Calculated properties

compound; symmetry; case; theory; result
RbCrVCl6; #163; +1.5% (0001) biaxial strain, out-of-plane dimension fixed; MACE-MPA-0 (machine-learned potential); "energy relative to the unstrained structure 2.247 meV atom⁻¹; avg. in-plane stress (+ = tension) 0.802 GPa"
Cr3Si-type V3Pt; -; ε_biax = -1% in the (001) plane; PET-OMat-S (machine-learned potential); "energy relative to the unstrained structure 3.611 meV atom⁻¹; avg. in-plane stress (+ = tension) -4.229 GPa"
Ba3Ge4; #65; ε_biax = -0.5% in the (001) plane; PET-MAD-S 1.6 (machine-learned potential); "energy relative to the unstrained structure 0.321 meV atom⁻¹; avg. in-plane stress (+ = tension) -0.319 GPa"
Zn2SbTi3O8; #166; +2% (10-10) biaxial strain, out-of-plane dimension fixed; MACE-MPA-0 (machine-learned potential); "energy relative to the unstrained structure 8.037 meV atom⁻¹; avg. in-plane stress (+ = tension) 4.749 GPa"
In2AlAsSb2; #22; +2% [001] uniaxial strain; MACE-MPA-0 (machine-learned potential); "energy relative to the unstrained structure 1.942 meV atom⁻¹; σ (uniaxial, tension positive) 1.216 GPa"
In3Ga3PSb5; #6; +2.4% [001] uniaxial strain; PET-MAD-S 1.6 (machine-learned potential); "energy relative to the unstrained structure 4.430 meV atom⁻¹; σ (uniaxial, tension positive) 1.955 GPa"
Pd4Ag5; #12; ε_biax = +0.75% in the (001) plane; EAM (force field); "energy relative to the unstrained structure 0.768 meV atom⁻¹; avg. in-plane stress (+ = tension) 1.016 GPa"
413 MAX phase Ti4AlN3; -; ε_biax = +3% in the (10-10) plane; MACE-MPA-0 (machine-learned potential); "energy relative to the unstrained structure 26.41 meV atom⁻¹; avg. in-plane stress (+ = tension) 11.64 GPa"